Simulation summary

## Sc-Ni-Rh compound Sc2NiRh in P4/mmm
r²SCAN results
wavelength of the dip in reflectivity: 500 nm
minimum reflectance of the dip: 28 %

## potassium lead indium bromide K3PbIn3Br8 in R-3m
r2SCAN+rVV10 shifted to the HSE06 gap results
refractive index perpendicular to the c axis at 589 nm: 2.03
c-axis refractive index at 589 nm: 2.02

## C16H24N6O8 in P-1
r2SCAN+rVV10 results
C44: 20.1 GPa
C55: 26.3 GPa
C66: 7.3 GPa
C14: 10.9 GPa
C15: 17.0 GPa
C16: 6.7 GPa

## ytterbium copper antimonide YbCuSb in P63/mmc
r²SCAN results
atomic volume: 22 Å^3/atom

## Ba-Ga-Al compound BaGaAl in P4/nmm
r²SCAN results
reflectivity (450 nm): 53 %
reflectivity (550 nm): 57 %
reflectivity (633 nm): 56 %
reflectivity (650 nm): 56 %

## silver gold silicide Ag2Au8Si in Imm2
r²SCAN results
atomic volume: 18 Å^3/atom

## YAg2F6 in Immm
r²SCAN results
CIELAB lightness L*: 30
a* value: -1
CIELAB yellow-blue coordinate b*: -11
C*ab: 11

## magnesium platinum tantalum oxide MgPtTaO6 in P42nm
r²SCAN results
electronic density of states N(EF) with SO coupling: 0.47 per eV per atom
cohesive energy with SOC: 5.55 eV/atom